First-principles data

crystal	symmetry	system	functional	calculated E_gap [eV]
tetragonal K2SbNbO6	No. 123	at 10 GPa	GGA-PBEsol	1.2
GeTiO3	R-3	-3% biaxial strain in the (0001) plane, other dimensions held	LDA	0.9
In3Al5P8	Cm	-	HSE06@PBE	2.2
monoclinic ScTaCl8	No. 3	+6.75% shear strain between [010] and [100]	GGA-PBE	2.0